DFT results

Within r²SCAN+rVV10, bis(ethylcyclopentadienyl)ruthenium adsorbed on a full inhibitor layer of pinacolborane (bound by HBpin + H* → BC6H12O2* + H2; 1.7 per nm²) on amorphous Si3N4 with 4.3 NH2 and 4.3 NH per nm² (1.16 nm² cell) (remark: one patch of a glass that a learned potential made; the slab has a lower form) is found to have a nearest molecule-to-inhibitor H-H distance of 2.18 Å, a vertical distance of the precursor's Ru above the undisturbed layer's highest heavy atom of 0.2 Å and a net Bader charge of the adsorbed molecule of 0.00 e.
Within r²SCAN+rVV10, the reaction Si-H* + PH2(tBu) → Si-PH(tBu)* + H2 (PH2(tBu) = (tert-butyl)phosphine) on Si0.5Ge0.5(100)-(2×1), with one H on each dimer atom (1.22 nm² cell) (remark: this method missed its lab check on barriers; one random arrangement of the alloy) is found to have an activation energy E_a referenced to the adsorbed state of 1.81 eV and an E_TS relative to the separated reactants of 1.46 eV.
Within transition-state theory on optB88-vdW//r²SCAN+rVV10, the reaction Al(iBu)3 → Al(iBu)2* + iBu* (Al(iBu)3 = triisobutylaluminium) at a full inhibitor layer of aniline (bound by aniline → C6H6N* + ½ H2; 1.9 per nm²) on bare Ru(0001) surface (10 Pa gas pressure, 1.57 nm² cell) (remark: not checked against measurements; an unconfirmed saddle; the product can fall back, so it assumes a further step that takes 1 s; with estimated vibrations) is found to have a base-10 logarithm of the per-site net rate in s⁻¹ at 150 °C, assuming no competing reactions of -11.9, a base-10 logarithm of the per-site net rate in s⁻¹ at 250 °C, assuming no competing reactions of -9.6 and a base-10 logarithm of the per-site net rate in s⁻¹ at 350 °C, assuming no competing reactions of -8.1.
The reaction Si-H* + Ru(dmbd)(CO)3 → Si-Ru(CO)3(dmbd·H)* (Ru(dmbd)(CO)3 = tricarbonyl(2,3-dimethylbutadiene)ruthenium) on H-terminated 4H-SiC(0001) (one H per surface Si atom) (10 Pa gas pressure, 0.98 nm² cell) was studied in transition-state theory on ωB97M-V//r²SCAN+rVV10 (remark: r2SCAN+rVV10 missed its lab check on sticking probabilities; on the hexagonally stacked one of this polytype's two terraces; the product can fall back, so it assumes a further step that takes 1 s; with estimated vibrations), where its base-10 logarithm of the per-site net rate in s⁻¹ at 150 °C, assuming no competing reactions equals -26.2, its base-10 logarithm of the per-site net rate in s⁻¹ at 250 °C, assuming no competing reactions equals -23.7, its base-10 logarithm of the per-site net rate in s⁻¹ at 350 °C, assuming no competing reactions equals -22.0 and its base-10 logarithm of the per-site net rate in s⁻¹ at 450 °C, assuming no competing reactions equals -20.7.
Within optB88-vdW//r²SCAN+rVV10, the reaction MoF6 → MoF4* + F* + F* at a full inhibitor layer of aniline (bound by aniline → C6H6N* + ½ H2; 2.6 per nm²) on bare Mo(110) (1.54 nm² cell) (remark: not checked against measurements; the inhibitors move aside, over an unknown barrier) is found to have an E_TS relative to the separated reactants of -0.98 eV and an energy change of reaction from isolated reactants to adsorbed products of -2.32 eV.
Within transition-state theory on optB88-vdW//r²SCAN+rVV10, the reaction [C4H9S]* + MoCl5 → Cl* + [C4H9S]MoCl4 at a full inhibitor layer of butanethiol (bound by BuSH → C4H9S* + ½ H2; 5.3 per nm²) on W(110), with half a layer of O in threefold hollows (2×1) (1.70 nm² cell, gas at 10 Pa) (remark: not checked against measurements; a higher saddle may lie on the way; an inhibitor lifts off the surface, over an unknown barrier; each molecule is taken to wait as the bound ion; from a constrained structure, not a true saddle; the adsorbed precursor is ionized, so this holds only at about one per cell; with estimated vibrations) is found to have an Arrhenius activation energy at 400 °C, relative to the adsorbed state of 1.73 eV and a log10[k(400 °C)/s⁻¹] for the adsorbed precursor state reacting of -0.5.
The reaction C4H9S* → C4H8 + S* + H* at a full inhibitor layer of butanethiol (bound by BuSH → C4H9S* + H*; 0.8 per nm²) on bare amorphous HfO2 substrate (1.19 nm² supercell) was studied in transition-state theory on r²SCAN+rVV10 (remark: this method missed its lab check on layers' densities and losses; one patch of a glass that a learned potential made), where its base-10 logarithm of the product desorption rate constant in s⁻¹ at 250 °C equals 11.7.
Within transition-state theory on r²SCAN+rVV10, the reaction hexyne → C6H9* + H* (by C-H scission; hexyne = 3-hexyne) on disordered RuO2 layer on Ru(0001), with 3.8 OH per nm² (a model of ruthenium's native oxide) (10 Pa gas pressure, 1.57 nm² cell) (remark: this method missed its lab check on sticking probabilities; one patch of a glass that a learned potential made; the product can fall back, so it assumes a further step that takes 1 s; with estimated vibrations) is found to have a base-10 logarithm of the per-site net rate in s⁻¹ at 150 °C, assuming no competing reactions of -5.8, a base-10 logarithm of the per-site net rate in s⁻¹ at 250 °C, assuming no competing reactions of -6.8, a base-10 logarithm of the per-site net rate in s⁻¹ at 350 °C, assuming no competing reactions of -8.2 and a base-10 logarithm of the per-site net rate in s⁻¹ at 450 °C, assuming no competing reactions of -9.2.
The reaction [C5H14NSi]* + Hf(NMe2)4 → NMe2* + [C5H14NSi]Hf(NMe2)3* (Hf(NMe2)4 = tetrakis(dimethylamido)hafnium) at a full inhibitor layer of (dimethylamino)trimethylsilane (bound by SiMe3(NMe2) → SiC5H14N* + ½ H2; 2.0 per nm²) on bare Rh(111) (0.99 nm² cell, gas at 10 Pa) was studied in transition-state theory on optB88-vdW//r²SCAN+rVV10 (remark: not checked against measurements; from a constrained structure, not a true saddle; its electronic state is in doubt; r2SCAN+rVV10's magnetism here may be an artefact; the final products' energy is unknown; with estimated vibrations), where its base-10 logarithm of the per-site net rate in s⁻¹ at 150 °C, assuming no competing reactions equals -39.7, its base-10 logarithm of the per-site net rate in s⁻¹ at 250 °C, assuming no competing reactions equals -33.4 and its base-10 logarithm of the per-site net rate in s⁻¹ at 350 °C, assuming no competing reactions equals -29.1.
The reaction C6H11O* + H2O → C6H12O + OH* at a full inhibitor layer of 3-hexyne (bound by hexyne + H* → C6H11*; 2.8 per nm²) on OH-covered wurtzite CoO(0001) (5.7 bridging OH/nm²) as a model for the native oxide on Co (10 Pa gas pressure, 1.40 nm² cell) was studied in transition-state theory on rev-vdW-DF2//r²SCAN+rVV10 (remark: r2SCAN+rVV10 missed its lab check on layers' densities and losses; a higher saddle may lie on the way; the top comes before the co-reactant splits; this method nearly closes the oxide's gap), where its log10 of the reverse rate constant in s⁻¹ at 250 °C equals 8.4 and its decadic logarithm of the reaction probability per incident molecule at 250 °C equals -10.5.
The reaction [C3H7O]* + Hf(NMe2)4 → NMe2* + [C3H7O]Hf(NMe2)3 (Hf(NMe2)4 = tetrakis(dimethylamido)hafnium) at a full inhibitor layer of isopropanol (bound by iPrOH → C3H7O* + ½ H2; 3.4 per nm²), less one molecule per cell, on bare Cu(111) surface (10 Pa gas pressure, 1.48 nm² cell) was studied in transition-state theory on rev-vdW-DF2//r²SCAN+rVV10 (remark: not checked against measurements; from a constrained structure, not a true saddle; the products lie above the transition state; the top may be a constrained point on the way into the layer; with estimated vibrations), where its base-10 logarithm of the per-site net rate in s⁻¹ at 150 °C, assuming no competing reactions equals -7.7, its base-10 logarithm of the per-site net rate in s⁻¹ at 250 °C, assuming no competing reactions equals -7.2 and its base-10 logarithm of the per-site net rate in s⁻¹ at 350 °C, assuming no competing reactions equals -6.9.
The reaction RuEt(CO)2* + H2 → RuH(CO)2* + C2H6 on hydroxylated monoclinic ZrO2(-111), with 4.5 bridging OH per nm², carrying the product of O-H* + RuCpEt(CO)2 → O-RuEt(CO)2* + CpH (10 Pa gas pressure, 1.33 nm² cell) was studied in transition-state theory on rev-vdW-DF2//r²SCAN+rVV10 (remark: not checked against measurements; a higher saddle may lie on the way; the reference surface relaxed to a lower form), where its Arrhenius activation energy at 250 °C, relative to the adsorbed state equals 0.69 eV, its log10[k(250 °C)/s⁻¹] for the adsorbed precursor state reacting equals 3.0, its log10 of the reverse rate constant in s⁻¹ at 250 °C equals -0.4 and its decadic logarithm of the reaction probability per incident molecule at 250 °C equals -9.7.
The reaction O-H* + HfCl4 → O-HfCl3* + HCl at a full inhibitor layer of (dimethylamino)trimethylsilane (bound by SiMe3(NMe2) + H* → SiC3H9* + C2H7N; 2.8 per nm²), less one molecule per cell, on hydroxylated wurtzite ZnO(0001), with 5.6 bridging OH per nm² (1.44 nm² cell, gas at 10 Pa) was studied in transition-state theory on ωB97M-V//r²SCAN+rVV10 (remark: not checked against measurements; from a constrained structure, not a true saddle; the polar slab has an unscreened field; the products lie above the transition state; with estimated vibrations), where its Arrhenius activation energy at 250 °C, relative to the adsorbed state equals 1.05 eV, its log10[k(250 °C)/s⁻¹] for the adsorbed precursor state reacting equals 3.0 and its decadic logarithm of the reaction probability per incident molecule at 250 °C equals 0.0.
Within optB88-vdW//r²SCAN+rVV10, the reaction MoCl5 → MoCl4* + Cl* (opening one of the surface's Si-O bonds) on α-cristobalite SiO2(101) with a surface OCH3 density of 4.9 nm⁻² (1.63 nm² supercell) (remark: r2SCAN+rVV10 missed its lab check on barriers; a lower path may exist) is found to have an activation energy E_a referenced to the adsorbed state of 2.93 eV and an E_TS relative to the separated reactants of 2.04 eV.
Within transition-state theory on optB88-vdW//r²SCAN+rVV10, the reaction Ru(EtCp)2 → Ru(EtCp)* + EtCp* (Ru(EtCp)2 = bis(ethylcyclopentadienyl)ruthenium) at a full inhibitor layer of aniline (bound by aniline → aniline*; 1.3 per nm²), less one molecule per cell, on bare Ir(111) surface (10 Pa gas pressure, 1.59 nm² cell) (remark: not checked against measurements; from a constrained structure, not a true saddle; with estimated vibrations) is found to have a log10 of the reverse rate constant in s⁻¹ at 250 °C of 4.2 and a decadic logarithm of the reaction probability per incident molecule at 250 °C of 0.0.
The reaction O-H* + MoO2Cl2 → O-MoO2Cl* + HCl at a full inhibitor layer of pyridine (bound by pyridine → C5H4N* + H*; 2.0 per nm²) on amorphous MoO3 with an OH density of 4.1 nm⁻², as a model of native Mo oxide (1.46 nm² supercell) was studied in HSE06-D3(BJ)//r²SCAN+rVV10 (remark: not checked against measurements; a structure isn't fully relaxed; one patch of a glass that a learned potential made), where its reaction energy from the separated reactants to the separated products equals -0.51 eV.
Within rev-vdW-DF2//r²SCAN+rVV10, the reaction Ru(dmbd)(CO)3 → Ru(dmbd)(CO)2* + CO* (Ru(dmbd)(CO)3 = tricarbonyl(2,3-dimethylbutadiene)ruthenium) on distorted bare cubic TaN(100) surface (1.54 nm² supercell) (remark: r2SCAN+rVV10 missed its lab check on barriers; a lower path may exist; a structure isn't fully relaxed; an unconfirmed saddle; includes a rearrangement of the surface; its electronic state is in doubt; the adsorbed molecule has a nearly broken bond; the ideal slab's distortion is peculiar to this cell) is found to have an activation energy E_a referenced to the adsorbed state of 0.66 eV.
The reaction Mo(CO)6 → Mo(CO)5* + CO* at a full inhibitor layer of hexafluoroacetylacetone (enol) (bound by Hhfac → C5HO2F6* + ½ H2; 2.8 per nm²), less one molecule per cell, on bare TiN(100) (1.78 nm² cell, gas at 10 Pa) was studied in transition-state theory on r²SCAN+rVV10 (remark: not checked against measurements; its electronic state is in doubt; with estimated vibrations), where its Arrhenius activation energy at 250 °C, relative to the adsorbed state equals 1.58 eV, its log10 of the pre-exponential factor for the reaction from the adsorbed state in s⁻¹ at 250 °C equals 13.1, its log10[k(250 °C)/s⁻¹] for the adsorbed precursor state reacting equals -2.2, its log10 of the reverse rate constant in s⁻¹ at 250 °C equals 6.6 and its log10 of the forward rate per site in s⁻¹ at 250 °C, ignoring the reverse reaction equals -9.2.
The reaction O-H* + InCp → O-In* + CpH (InCp = (cyclopentadienyl)indium) at a full inhibitor layer of aniline (bound by aniline + OH* → C6H6N* + H2O; 4.5 per nm²) on amorphous Al2O3 film surface with an areal OH density of 7.2/nm² (10 Pa gas pressure, 1.11 nm² cell) was studied in transition-state theory on r²SCAN+rVV10 (remark: not checked against measurements; one patch of a glass that a learned potential made; the slab has a lower form; with estimated vibrations), where its Arrhenius activation energy at 250 °C, relative to the adsorbed state equals 1.86 eV, its log10 of the pre-exponential factor for the reaction from the adsorbed state in s⁻¹ at 250 °C equals 12.5, its log10[k(250 °C)/s⁻¹] for the adsorbed precursor state reacting equals -5.4, its log10 of the reverse rate constant in s⁻¹ at 250 °C equals -0.6 and its decadic logarithm of the reaction probability per incident molecule at 250 °C equals -19.3.
Within transition-state theory on HSE06-D3(BJ)//r²SCAN+rVV10, the reaction MoOF3* + H2 → MoHOF2* + HF on Cu2O(100) with 5.6 μ-OH/nm² (a copper native-oxide model) bearing the O-MoOF3* product of O-H* + MoOF4 → O-MoOF3* + HF (10 Pa gas pressure, 1.43 nm² cell) (remark: not checked against measurements; its electronic state is in doubt; the precursor's own reaction is doubtful) is found to have a base-10 logarithm of the per-site net rate in s⁻¹ at 150 °C, assuming no competing reactions of -9.4, a base-10 logarithm of the per-site net rate in s⁻¹ at 250 °C, assuming no competing reactions of -7.0, a base-10 logarithm of the per-site net rate in s⁻¹ at 350 °C, assuming no competing reactions of -5.5 and a base-10 logarithm of the per-site net rate in s⁻¹ at 450 °C, assuming no competing reactions of -4.4.
Within optB88-vdW//r²SCAN+rVV10, the reaction Hf(NMe2)4 → Hf(NMe2)3* + NMe2* (Hf(NMe2)4 = tetrakis(dimethylamido)hafnium) at a full inhibitor layer of aniline (bound by aniline → C6H6N* + H*; 3.6 per nm²), less one molecule per cell, on bare Si-Co-Si-terminated CoSi2(111) surface (1.10 nm² supercell) (remark: not checked against measurements; from a constrained structure, not a true saddle) is found to have an E_TS relative to the separated reactants of 1.60 eV, an activation energy E_a referenced to the adsorbed state of 2.81 eV and a change in transition-state energy on inhibition, inhibited minus uninhibited, most favourable site on each surface of 4.12 eV.
The reaction Mo(CO)3(cht·H)* + H2 → Mo(CO)2(cht·H)(H2)* + CO on amorphous TiO2 with 4.1 OH·nm⁻² following the surface reaction O-H* + Mo(cht)(CO)3 → O-Mo(CO)3(cht·H)* (1.46 nm² supercell) was studied in HSE06-D3(BJ)//r²SCAN+rVV10 (remark: not checked against measurements; one patch of a glass that a learned potential made), where its energy change of reaction from isolated reactants to adsorbed products equals 0.56 eV, its reaction energy from the separated reactants to the separated products equals 0.92 eV and its energy required to desorb the gaseous product equals 0.35 eV.